{"formula": "vacuum-separated ZrO2 (011) slab containing 8 cation planes and constructed from the non-centrosymmetric orthorhombic structure (space group Pca2_1)", "case": "polar axis along c, clean surfaces, labeled by the as-cut polarization", "xc": "r2SCAN on r2SCAN+rVV10 geometries", "remark": "not checked against measurements; the film left that phase as it relaxed, and what it became depends on the search", "slab energy in excess of the bulk crystal divided by the total area of both surfaces [J m-2]": 1.299, "E_rel (reference: bulk monoclinic P21/c) [meV per cation]": 433.5, "vacuum level difference between the polar faces (positive minus negative) [eV]": 0.00}
{"formula": "vacuum-separated HfO2 (001) slab containing 2 cation planes and constructed from the tetragonal structure (space group P42/nmc)", "case": "hkl in the 3.6 × 3.6 × 5.2 Å cell setting, O → 2 F substitution at a coverage of 2 per 25 Å² on each surface", "xc": "LDA on r2SCAN+rVV10 geometries", "remark": "not checked against measurements; the film left that phase as it relaxed, and what it became depends on the search", "surface excess energy per unit area, averaged over the top and bottom surfaces and referenced to the crystal and free HF and H2O at 0 K [J m-2]": -1.490, "formation energy relative to bulk monoclinic P21/c and gas-phase HF and H2O at 0 K [meV per cation]": -1067.8, "abs(E_vac(top face) − E_vac(bottom face)) [eV]": 0.00}
{"formula": "vacuum-separated Hf0.5Zr0.5O2 (101) slab containing 4 cation planes and constructed from the non-centrosymmetric orthorhombic structure (space group Pca2_1)", "case": "spontaneous polarization along c, Hf/Zr/Hf/Zr plane sequence, bare slab", "xc": "one-shot HSE06 on r2SCAN+rVV10 orbitals and geometries", "remark": "not checked against measurements; includes the effect of the field from its faces' net charge", "slab energy in excess of the bulk crystal divided by the total area of both surfaces [J m-2]": 1.696, "E_rel (reference: bulk monoclinic P21/c) [meV per cation]": 1040.3}